Simulation summary

Formula & Symmetry & Case & Method & Strain normal to the (001) plane [%] \\
\hline
Ti4ZrN4 & I4/m & -3% biaxial strain in the (001) plane & r2SCAN & 2.457 \\
LaCoP & I4_1md & biaxial ε_∥ = +1.6%, (001) plane & r2SCAN & -1.479 \\
Ga3AlP4 & P-4m2 & biaxial ε_∥ = -1.5%, (001) plane & r2SCAN & 1.314 \\
Ga2Te5 & I4/m & biaxial ε_∥ = +1.2%, (001) plane & r2SCAN & -0.298 \\
Al2GeSe & I-42d & biaxial ε_∥ = +2%, (001) plane & r2SCAN & -1.867 \\
InGaAsSb & P4mm & -0.75% biaxial strain in the (001) plane & r2SCAN & 0.500 \\
CdZnSe2 & P-4m2 & biaxial ε_∥ = +2%, (001) plane & r2SCAN & -2.643 \\
GaAl2P3 & I-4m2 & +2% biaxial strain in the (001) plane & r2SCAN & -1.901 \\
Sr2GeO4 & I4/mmm & biaxial ε_∥ = -1%, (001) plane & r2SCAN & 0.700 \\
SrTiPt2Ga & I-4m2 & biaxial ε_∥ = -0.5%, (001) plane & r2SCAN & 0.531 \\
ZnAlBO4 & I-4 & biaxial ε_∥ = +1.6%, (001) plane & r2SCAN & -2.070 \\
Al3NAs2 & I-4m2 & +4.5% biaxial strain in the (001) plane & r2SCAN & -5.250 \\
Ga5PAs4 & I-4m2 & biaxial ε_∥ = -0.8%, (001) plane & HSE06 & 0.674 \\
NbMoN & P4/nmm & biaxial ε_∥ = +1%, (001) plane & r2SCAN & -0.571 \\
InGa2P3 & I-4m2 & biaxial ε_∥ = -1.5%, (001) plane & r2SCAN & 1.351 \\
MgCu2SiS4 & I-42m & biaxial ε_∥ = +2.25%, (001) plane & r2SCAN & -2.937 \\
CaC2-type YC2 & - & biaxial ε_∥ = -2%, (001) plane & r2SCAN & 0.235 \\
Li2O & P42/mnm & +1% biaxial strain in the (001) plane & PBEsol & -0.395 \\
In4As2PSb & I-4 & biaxial ε_∥ = -1%, (001) plane & r2SCAN & 1.071 \\
LiGaSeS & I2_12_12_1 & biaxial ε_∥ = +0.75%, (001) plane & r2SCAN & -0.937 \\
BeHg3S4 & I-42m & +1% biaxial strain in the (001) plane & HSE06 & -1.312 \\
Ti4Ni4In2BiSb & I-4 & biaxial ε_∥ = -1%, (001) plane & HSE06 & 0.767 \\
Sr3PbSe4 & P4/mmm & biaxial ε_∥ = +1%, (001) plane & r2SCAN & -0.283 \\
BaRh2GeAs & I4mm & biaxial ε_∥ = +1.5%, (001) plane & r2SCAN & -1.715 \\
Cu2VS4 & P-42m & biaxial ε_∥ = +2.4%, (001) plane & r²SCAN+D3(BJ) & -2.403 \\
ZnGa2GeN4 & I-42m & biaxial ε_∥ = +1.5%, (001) plane & r2SCAN & -1.695 \\
tetragonal SrCuO2 & - & biaxial ε_∥ = +1.6%, (001) plane & r2SCAN & -0.819 \\
Pb5S2Se3 & I4/mmm & +1.5% biaxial strain in the (001) plane & HSE06 & -0.344 \\
CsRbCd2P2 & P4mm & +1.6% biaxial strain in the (001) plane & HSE06 & -1.583 \\
ZrNbGe2Sb2 & P4mm & biaxial ε_∥ = -2%, (001) plane & r2SCAN & 1.137 \\
WMoSn & I4/mmm & biaxial ε_∥ = -1%, (001) plane & r2SCAN & 0.792 \\
LaPtIn3 & I4mm & biaxial ε_∥ = -2%, (001) plane & r2SCAN & 3.478 \\